{"compound": "MoGe3P5", "space_group": "P-3m1, #164", "method": "r²SCAN+rVV10", "formation enthalpy [eV/atom]": -0.2}
{"compound": "MgZrN2", "space_group": "Pmmn, #59", "method": "DFT (r2SCAN)", "mean atomic volume [Å³ per atom]": 11}
{"compound": "Mo3Os2SiC", "space_group": "Fd-3m", "method": "DFT (PBEsol)", "formation enthalpy [eV/atom]": -0.2}
{"compound": "Cu2Se3", "space_group": "P2/m, #10", "method": "r²SCAN+rVV10", "mass per unit volume [g cm⁻³]": 6.13, "energy above the lowest-energy combination of other phases [meV atom⁻¹]": 17, "cohesive energy per atom [eV/atom]": 3.42, "N(EF) [per eV per atom]": 0.42}
{"compound": "Ti7V17O56", "space_group": "P-1", "method": "r²SCAN+U", "remark": "the magnetic order is undecided", "magnetic moment per atom [μ_B/atom]": 0.0}
{"compound": "CoCr3Te6", "space_group": "P-31c", "method": "DFT (r2SCAN)", "shear elastic modulus [GPa]": 32, "Young modulus [GPa]": 81}
{"compound": "LiBaLa5Mo2Tc3O18", "space_group": "P1, #1", "method": "hybrid DFT (HSE06)", "maximum local magnetic moment [μ_B]": 1.65, "μ_0M_s [T]": 0.09, "energy of the lowest non-ferromagnetic order relative to the ferromagnetic state [meV per magnetic atom]": -198}
{"compound": "VSi3C3H2S2", "space_group": "P3m1", "method": "DFT (r2SCAN)", "formation enthalpy [eV/atom]": -0.4}
{"compound": "LiAg2Cl3", "space_group": "P-3m1, #164", "method": "the RPA on the bulk modulus (on r²SCAN's orbitals)", "bulk modulus K calculated within the RPA [GPa]": 44}
{"compound": "Zr3Cu5", "space_group": "C2/c, #15", "method": "DFT (r2SCAN)", "mass per unit volume [g cm⁻³]": 7.85, "energy above the lowest-energy combination of other phases [meV atom⁻¹]": 26, "cohesive energy per atom [eV/atom]": 4.72, "N(EF) [per eV per atom]": 0.69}
{"compound": "HfZr2N4", "space_group": "Pnma, #62", "method": "DFT (r2SCAN)", "mass per unit volume [g cm⁻³]": 7.93, "energy above the lowest-energy combination of other phases [meV atom⁻¹]": 29, "cohesive energy per atom [eV/atom]": 7.07}
{"compound": "FeSnSe3", "space_group": "P-1, #2", "method": "HSE06+D3", "maximum local magnetic moment [μ_B]": 3.43, "μ_0M_s [T]": 0.00, "energy of the lowest non-ferromagnetic order relative to the ferromagnetic state [meV per magnetic atom]": -75}
{"compound": "Zn2Al2O5", "space_group": "C2/m, #12", "method": "DFT (r2SCAN)", "mean atomic volume [Å³ per atom]": 10}
{"compound": "ZrSn2O4", "space_group": "C2/m, #12", "method": "r²SCAN+rVV10", "formation enthalpy [eV/atom]": -2.4}
{"compound": "Ba5C2F2", "space_group": "I4/mmm, #139", "method": "DFT (r2SCAN)", "remark": "the magnetic order is undecided", "maximum local magnetic moment [μ_B]": 0.09, "μ_0M_s [T]": 0.08, "unsigned degree of spin polarisation at EF [%]": 18}
{"compound": "Sr2NiN2(001) surface", "space_group": "I4/mmm, #139", "method": "DFT (r2SCAN)", "specific surface energy [J m-2]": 0.7}